First-principles data

r²SCAN predicts that Co4Si3P (space group R3) has a mass per unit volume of 6.93 g/cm3, an E_compound − E_competing phases of 121 meV per atom, an energy of cohesion of 4.91 eV/atom and a Fermi-level density of states of 0.50 per eV per atom.
r²SCAN+rVV10 predicts that Sc4AsS4 (space group R-3m, #166) has an atomic volume of 20 Å³/atom.
r²SCAN predicts that Ta2GaC MAX phase(0001) surface (space group P63/mmc, #194) has a non-dissociative H2O adsorption energy with the r2SCAN functional of -0.77 eV.
optB86b-vdW predicts that LiGaNb2Se4Cl3 (space group R3, #146) has a calculated E_gap of 0.0 eV.
r²SCAN predicts that rubidium tantalum oxide (RbTaO3) (space group R3m, #160) has a mass per unit volume of 7.87 g/cm3, an E_compound − E_competing phases of 21 meV per atom and an energy of cohesion of 6.28 eV/atom.
GGA-PBEsol predicts that bismuth indium oxide (BiInO3) (space group R3c, #161) has a rigidity modulus of 36 GPa and an elastic modulus of 96 GPa.
r²SCAN+rVV10 gives Cd3S2BrCl (space group P213) a calculated E_gap of 2.6 eV.
r²SCAN predicts that zirconium titanium nitride (Zr2Ti2N3) (space group Cmmm, #65) has a rigidity modulus of 125 GPa and an elastic modulus of 315 GPa.
r²SCAN gives Y5Ga4 (space group Pnma) a mass per unit volume of 5.36 g/cm3, an E_compound − E_competing phases of 11 meV per atom, an energy of cohesion of 4.24 eV/atom and a Fermi-level density of states of 0.85 per eV per atom.
r²SCAN+rVV10 gives lead scandium nitride (Pb2Sc7N6) (space group P63/mmc, #194) a bulk modulus of 122 GPa.
r²SCAN predicts that GeB2O4 (space group Pna21, #33) has a mass per unit volume of 3.94 g/cm3, an E_compound − E_competing phases of 45 meV per atom and an energy of cohesion of 6.11 eV/atom.
r²SCAN+rVV10 gives the (100) surface of K16Hg5Te8 (space group P4/mmm) (remark: may be polar) a surface energy of 0.3 J m-2.
r²SCAN gives intermetallic NiPd4Pt8Al (space group R-3m, #166) an atomic volume of 15 Å³/atom.
r²SCAN gives Ba8Bi4Sc3GaO24 (space group Pm-3m, #221) an E_form of -2.5 eV/atom.
r²SCAN predicts that Sc27GeN24 (space group P3m1, #156) has a particle elongation (Gibbs–Wulff construction) of 1, a flatness of the equilibrium crystal habit of 2.12, a surface area fraction of the dominant form on the equilibrium crystal shape of 53 %, a Wulff-averaged surface energy of 2.09 J m-2, a formation energy at a particle size of 5 nm of -1.797 eV/atom and a sphericity of the Wulff shape of 0.78.
r²SCAN predicts that a neutral V_Ba center in barium silver germanide (BaAgGe) (space group P63/mmc, #194) (Ba-rich) has an E_form of 3.8 eV.